| compound | case | theory | remark | activation barrier (from the adsorbed state) [eV] |
|---|---|---|---|---|
| (0001) surface of β-Si$_{3}$N$_{4}$ terminated by NH$_{2}$ (6.0 nm⁻²) and NH (6.0 nm⁻²) | etch step (*N)2(*NH)Sn(NH2) + HF(g) + H2O(g) → (*N)2(*NH)SnF + H2O(g) + NH3(g) (HF replacing NH2, with H2O as the proton's relay; Sn in place of the reacting Si atom), cell area 1.50 nm² | HSE06-D3(BJ)//r2SCAN+rVV10 | r2SCAN+rVV10 missed its lab check on barriers; a proton is already shared or passed in the adsorbed state | 0.42 |